Calculated properties

Formula	Space group	Case	Method	Result
YLuCBr₂	P3m1	temperature: 300, bands: hse06, carriers: electrons, doping: 19	strained cells' levels (r2SCAN, without spin-orbit coupling)	deformation potential constant E1 for electrons 3.0 eV
CdLuCsTe₃	Cmcm	temperature: 300, bands: hse06, carriers: electrons, doping: 19	strained cells' levels (r2SCAN, without spin-orbit coupling)	deformation potential constant E1 for electrons 1.8 eV
Y₂SiCl₂	R3̄m	temperature: 600, bands: hse06, carriers: electrons, doping: 20	strained cells' levels (r2SCAN, without spin-orbit coupling)	deformation potential constant E1 for electrons 2.3 eV
Y2CI2	P-3m1	temperature: 300, bands: hse06, carriers: electrons, doping: 19	strained cells' levels (r2SCAN, without spin-orbit coupling)	deformation potential constant E1 for electrons 2.9 eV
Lu2O2Se	P-3m1	temperature: 300, carriers: electrons, doping: 19	DFT (r2SCAN)	deformation potential constant E1 for electrons 1.5 eV; electronic dielectric constant supplied to AMSET 5.2; static relative permittivity supplied to AMSET 13.6; effective polar-optical-phonon (POP) energy 46 meV; longitudinal modulus used as AMSET input 226 GPa
spinel Sn₃N₄	Fd3̄m	-	strained cells' levels (r2SCAN, without spin-orbit coupling)	deformation potential constant E1 for electrons 8.4 eV
BaMgCdAs2	P3m1	temperature: 300, bands: hse06, carriers: electrons, doping: 19	strained cells' levels (r2SCAN, without spin-orbit coupling)	deformation potential constant E1 for electrons 3.0 eV
Sc₄C₃	I4̄3d	temperature: 600, bands: hse06, carriers: electrons, doping: 19	strained cells' levels (r2SCAN, without spin-orbit coupling)	deformation potential constant E1 for electrons 3.6 eV
Ca₃N₂H₄	R3̄m	temperature: 300, carriers: electrons, doping: 19	DFT (r2SCAN)	deformation potential constant E1 for electrons 1.6 eV; electronic dielectric constant supplied to AMSET 4.2
NbS₂Cl₂	C2/m	temperature: 300, bands: hse06, carriers: electrons, doping: 19	strained cells' levels (r2SCAN, without spin-orbit coupling)	deformation potential constant E1 for electrons 1.3 eV
Be2GeO4	P21/c	temperature: 300, bands: hse06, carriers: electrons, doping: 19	strained cells' levels (r2SCAN, without spin-orbit coupling)	deformation potential constant E1 for electrons 4.2 eV
In₂ZnTe₄	I4̄	temperature: 300, bands: hse06, carriers: electrons, doping: 19	strained cells' levels (r2SCAN, without spin-orbit coupling)	deformation potential constant E1 for electrons 3.9 eV